DFT (PBEsol) run on trigonal CsSc3Te4 [#164] finished: γ (most stable face and termination) = 0.32 J/m^2, Φ (lowest-energy face, lowest-energy termination) = 1.63 eV
r2SCAN meta-GGA run on orthorhombic B14Si3Ta11TiW [#59] finished: γ (most stable face and termination) = 2.44 J/m^2, Φ (lowest-energy face, lowest-energy termination) = 5.07 eV, silicon share of the lowest-energy facet viewed down the surface normal = 88 %
r2SCAN meta-GGA run on Sc3Al [Pm-3m], element: Al finished: γ (most stable face and termination) = 1.25 J/m^2
r2SCAN+rVV10 run on BaLaYSnOS [P4/nmm] finished: γ (most stable face and termination) = 0.45 J/m^2, Φ (lowest-energy face, lowest-energy termination) = 1.91 eV
r2SCAN+rVV10 run on tetragonal InTa8Te [#129] finished: γ (most stable face and termination) = 0.50 J/m^2
r2SCAN meta-GGA run on Ni7Pd [Fm-3m], element: Pd finished: γ (most stable face and termination) = 1.69 J/m^2, Φ (lowest-energy face, lowest-energy termination) = 4.82 eV
r2SCAN meta-GGA run on cubic La7Mg [#225] finished: γ (most stable face and termination) = 0.75 J/m^2, Φ (lowest-energy face, lowest-energy termination) = 3.18 eV
r2SCAN meta-GGA run on Mn2IrB2 [Cmmm], element: Ir finished: γ (most stable face and termination) = 2.12 J/m^2, Φ (lowest-energy face, lowest-energy termination) = 4.85 eV, iridium share of the lowest-energy facet viewed down the surface normal = 19 %
r2SCAN meta-GGA run on orthorhombic AlCoTa2W6 [#65], element: Al finished: γ (most stable face and termination) = 1.78 J/m^2, Φ (lowest-energy face, lowest-energy termination) = 4.43 eV, aluminum share of the lowest-energy facet viewed down the surface normal = 75 %
r2SCAN meta-GGA run on tetragonal As2Ba2La3S3 [#139] finished: γ (most stable face and termination) = 0.30 J/m^2, Φ (lowest-energy face, lowest-energy termination) = 1.52 eV
r2SCAN meta-GGA run on tetragonal Al2La3N3 [#139] finished: γ (most stable face and termination) = 0.63 J/m^2, Φ (lowest-energy face, lowest-energy termination) = 2.08 eV
r2SCAN+rVV10 run on BaLa4Y3Sb3Te5 [P4/mmm] finished: γ (most stable face and termination) = 0.47 J/m^2, Φ (lowest-energy face, lowest-energy termination) = 1.35 eV
r2SCAN meta-GGA run on tetragonal Al10Si2Sr3 [#139] finished: γ (most stable face and termination) = 0.71 J/m^2
r2SCAN meta-GGA run on monoclinic Lu3N12SrZr8 [#10] finished: γ (most stable face and termination) = 0.91 J/m^2, Φ (lowest-energy face, lowest-energy termination) = 1.78 eV
r2SCAN meta-GGA run on trigonal Ca2In2NTl2 [#164] finished: γ (most stable face and termination) = 0.17 J/m^2, Φ (lowest-energy face, lowest-energy termination) = 3.65 eV
r2SCAN meta-GGA run on InGaO2 [R-3m] finished: γ (most stable face and termination) = 0.42 J/m^2, Φ (lowest-energy face, lowest-energy termination) = 3.03 eV